Calculated properties

Th2Co2Tl [Cmmm] | r²SCAN+rVV10 | elastic shear modulus 33 GPa | Young's modulus E 89 GPa
monoclinic Cr₄Al₃CdMg₄S₁₆ [P2/m], (010) facet | r²SCAN | E_surf 0.7 J/m^2
Sc4Zr2Co2N [C2/m] | r²SCAN | density 5.13 g/cm³ | E_coh per atom 5.21 eV per atom | total density of states (TDOS) at EF 0.623 per eV per atom
monoclinic Bi₃Ca₂Ba₂ [C2/m] | the study of doping limits (r²SCAN+rVV10, against HSE06's band edges) | n-type dopability limit below the conduction-band minimum (CBM) -0.43 eV | p-type pinning energy relative to the VBM 0.27 eV | larger of the n-type and p-type doping limits 0.27 eV
orthorhombic MnBa₂Te₃ [Pnma], (100) facet | r²SCAN+rVV10 | E_surf 0.6 J/m^2
cubic GaIn₇As₈ [F4̄3m] | r²SCAN+rVV10 | elastic shear modulus 30 GPa | Young's modulus E 77 GPa
orthorhombic CuSr₂Si [Amm2] | r²SCAN | maximum magnetic moment on an individual atom 0.05 μB | saturation magnetization 0.05 T | absolute DOS spin polarization at EF 17 %
rhombohedral In₂ZnPbO₆ [R3], (011̄2) facet | r²SCAN | E_surf 1.2 J/m^2
GaAlSbAs [R3m] | r²SCAN+rVV10 | magnetization M 0.0 μB per atom
monoclinic Er₂SrSe₄ [P2/m], (011) facet | r²SCAN+rVV10 | E_surf 0.7 J/m^2
rhombohedral Rh₁₀GeAs₄ [R3̄m], (0001) facet | r²SCAN | WF 4.6 eV
orthorhombic Bi₂GaBa [Cmcm] | r²SCAN (remark: with most of the surface rearranged) | weighted surface energy γ̄ (Wulff shape) 0.26 J/m^2 | Wulff area ratio A_{hkl}/A_total for the dominant form 42 % | flatness of the Wulff construction 1.418 | elongation of the equilibrium crystal habit 1.38 | equilibrium morphology sphericity 0.86 | formation energy at a particle size of 5 nm -0.439 eV per atom